DFT (PBEsol) gives the (010) surface plane of InGaAlP$_{3}$ in Imm2 (t$_{film}$ = 4.0 Å) a mean distance to the nearest neighbour of 2.329 Å, a distance between the film's outermost nuclei of 3.115 Å and a shortest distance between two atoms of 2.281 Å.

DFT (PBE) predicts that the (010) surface plane of NbTiO$_{4}$ in Cmmm (t$_{film}$ = 13.6 Å) has a mean distance to the nearest neighbour of 1.958 Å, a distance between the film's outermost nuclei of 12.96 Å and a shortest distance between two atoms of 1.820 Å.

DFT (PBEsol) gives the (0001) surface plane of Pt$_{3}$In$_{2}$ in P6$_{3}$/mmc (t$_{film}$ = 13.7 Å) a mean distance to the nearest neighbour of 2.715 Å, a distance between the film's outermost nuclei of 11.60 Å and a shortest distance between two atoms of 2.683 Å.

DFT (PBE) gives the (010) surface plane of W$_{2}$MoGe$_{2}$Si$_{4}$ in Imm2 (t$_{film}$ = 19.6 Å) a mean distance to the nearest neighbour of 2.603 Å, a distance between the film's outermost nuclei of 18.21 Å and a shortest distance between two atoms of 2.526 Å.

DFT (PBEsol) predicts that the (101) surface plane of PtGe$_{4}$ in P4/nbm (t$_{film}$ = 7.6 Å) has a mean distance to the nearest neighbour of 2.516 Å, a distance between the film's outermost nuclei of 6.272 Å and a shortest distance between two atoms of 2.468 Å.

DFT (PBEsol) gives the (11$\bar{2}$0) surface plane of CoNiSi$_{4}$ in R$\bar{3}$m (t$_{film}$ = 3.8 Å) a mean distance to the nearest neighbour of 2.285 Å, a distance between the film's outermost nuclei of 2.064 Å and a shortest distance between two atoms of 2.272 Å.

DFT (r2SCAN) predicts that the (11-20) surface of CdHgSSe in R3m (4.3 Å film) has a mean distance to the nearest neighbour of 2.508 Å, a distance between the film's outermost nuclei of 2.755 Å and a shortest distance between two atoms of 2.470 Å.

DFT (PBE) gives the (100) surface plane of Pb$_{5}$S$_{4}$Se in Immm (t$_{film}$ = 8.6 Å) a mean distance to the nearest neighbour of 2.777 Å, a distance between the film's outermost nuclei of 6.569 Å and a shortest distance between two atoms of 2.753 Å.

DFT (PBE) predicts that a 2D sheet of Sn$_{3}$H (outermost H replaced by F) has a mean distance to the nearest neighbour of 2.414 Å, a height between the outermost atoms of 14.74 Å and a distance from a replaced site to the nearest atom of the rest of the film of 1.950 Å.

DFT (PBE) gives the (110) surface of zinc-blende InSb in F-43m (9.4 Å film) a mean distance to the nearest neighbour of 2.859 Å, a distance between the film's outermost nuclei of 7.669 Å and a shortest distance between two atoms of 2.848 Å.

DFT (PBE) predicts that a (100)-oriented film of HfTiSi$_{2}$ (thickness: approx. 7 Å, indexing: ordered cell, substitution: Nb for outermost Ti) has a mean distance to the nearest neighbour of 2.501 Å, a height between the outermost atoms of 5.825 Å and a distance from a replaced site to the nearest atom of the rest of the film of 2.497 Å.

DFT (PBEsol) predicts that the (10-11) surface of TiO2 in P6222 (7.8 Å film) has a mean distance to the nearest neighbour of 1.804 Å, a distance between the film's outermost nuclei of 5.201 Å and a shortest distance between two atoms of 1.791 Å.

DFT (PBE) gives the (001) surface of α-cristobalite-like CO2 in P41212 (7.1 Å film) a mean distance to the nearest neighbour of 1.324 Å, a distance between the film's outermost nuclei of 7.184 Å and a shortest distance between two atoms of 1.185 Å.

DFT (r2SCAN) predicts that the (11$\bar{2}$0) surface plane of Mg$_{2}$Zn$_{2}$S$_{3}$Se in P3m1 (t$_{film}$ = 7.9 Å) has a mean distance to the nearest neighbour of 2.335 Å, a distance between the film's outermost nuclei of 6.416 Å and a shortest distance between two atoms of 2.245 Å.

DFT (PBEsol) predicts that the (100) surface plane of Ni$_{2}$Cu$_{3}$ in C2/m (t$_{film}$ = 7.2 Å) has a mean distance to the nearest neighbour of 2.416 Å, a distance between the film's outermost nuclei of 6.249 Å and a shortest distance between two atoms of 2.407 Å.

DFT-LDA gives a (110)-oriented film of MnGa (~9 Å thick ({100} of the parent cubic lattice), outermost Ga replaced by Pt) a mean distance to the nearest neighbour of 2.548 Å, a height between the outermost atoms of 7.750 Å and a distance from a replaced site to the nearest atom of the rest of the film of 2.564 Å.

DFT (PBEsol) gives the (001) surface plane of B33 ZrNi in Cmcm (t$_{film}$ = 10.1 Å) a mean distance to the nearest neighbour of 2.555 Å, a distance between the film's outermost nuclei of 7.867 Å and a shortest distance between two atoms of 2.525 Å.

DFT (PBEsol) gives the (11$\bar{2}$0) surface plane of InN (t$_{film}$ = 7.1 Å) a mean distance to the nearest neighbour of 2.099 Å, a distance between the film's outermost nuclei of 5.405 Å and a shortest distance between two atoms of 2.064 Å.

DFT (PBE) gives the (11$\bar{2}$0) surface plane of FeTaN$_{2}$ in P$\bar{6}$m2 (t$_{film}$ = 5.9 Å) a mean distance to the nearest neighbour of 1.966 Å, a distance between the film's outermost nuclei of 4.368 Å and a shortest distance between two atoms of 1.922 Å.

DFT (PBEsol) predicts that the (010) surface plane of SnMgO$_{2}$ in P2$_{1}$/m (t$_{film}$ = 3.5 Å) has a mean distance to the nearest neighbour of 2.003 Å, a distance between the film's outermost nuclei of 1.825 Å and a shortest distance between two atoms of 1.961 Å.

DFT (PBE) gives the (11-20) surface of AuInTe2 in R3m (6.9 Å film) a mean distance to the nearest neighbour of 2.737 Å, a distance between the film's outermost nuclei of 5.327 Å and a shortest distance between two atoms of 2.682 Å.

DFT (PBEsol) predicts that the (100) surface of Ga2Al3Sb5 in C2 (14.6 Å film) has a mean distance to the nearest neighbour of 2.666 Å, a distance between the film's outermost nuclei of 13.35 Å and a shortest distance between two atoms of 2.623 Å.

DFT (PBE) predicts that the (11$\bar{2}$0) surface plane of Sr$_{2}$OS in R$\bar{3}$m (t$_{film}$ = 4.0 Å) has a mean distance to the nearest neighbour of 2.452 Å, a distance between the film's outermost nuclei of 2.508 Å and a shortest distance between two atoms of 2.313 Å.

DFT (PBEsol) gives the (100) surface of Cd2Hg3SeTe4 in Imm2 (6.8 Å film) a mean distance to the nearest neighbour of 2.720 Å, a distance between the film's outermost nuclei of 4.994 Å and a shortest distance between two atoms of 2.612 Å.

DFT (PBE) gives the (110) surface of CoPtNiAl3 in C2/m (9.7 Å film) a mean distance to the nearest neighbour of 2.443 Å, a distance between the film's outermost nuclei of 8.478 Å and a shortest distance between two atoms of 2.338 Å.

DFT (PBEsol) predicts that the (0001) surface plane of hexagonal TaSi$_{2}$ (t$_{film}$ = 13.1 Å) has a mean distance to the nearest neighbour of 2.572 Å, a distance between the film's outermost nuclei of 11.12 Å and a shortest distance between two atoms of 2.519 Å.

DFT (PBE) gives a (001)-oriented film of HfC (approx. thickness 9 Å, Nb instead of the outermost Hf) a mean distance to the nearest neighbour of 2.186 Å, a height between the outermost atoms of 6.858 Å and a distance from a replaced site to the nearest atom of the rest of the film of 2.055 Å.

PBE+D3(BJ) gives a 2D sheet of VPBr in P6$_{3}$mc (4 ML) a mean distance to the nearest neighbour of 2.421 Å, a height between the outermost atoms of 20.78 Å and a mean spacing of the layers of 5.880 Å.

DFT (PBEsol) predicts that the (0001) surface of Ba3GaN3 in P63/m (14.2 Å film) has a mean distance to the nearest neighbour of 2.232 Å, a distance between the film's outermost nuclei of 11.38 Å and a shortest distance between two atoms of 1.910 Å.

DFT (PBE) gives the (001) surface of NiAl in P213 (6.9 Å film) a mean distance to the nearest neighbour of 2.400 Å, a distance between the film's outermost nuclei of 5.353 Å and a shortest distance between two atoms of 2.372 Å.

DFT (PBE) predicts that the (11$\bar{2}$0) surface plane of CdInAlO$_{4}$ in R3m (t$_{film}$ = 8.4 Å) has a mean distance to the nearest neighbour of 1.987 Å, a distance between the film's outermost nuclei of 7.389 Å and a shortest distance between two atoms of 1.790 Å.

DFT (PBEsol) predicts that the (0001) surface plane of hexagonal Na$_{3}$Bi in P6$_{3}$/mmc (t$_{film}$ = 9.6 Å) has a mean distance to the nearest neighbour of 3.143 Å, a distance between the film's outermost nuclei of 7.732 Å and a shortest distance between two atoms of 3.131 Å.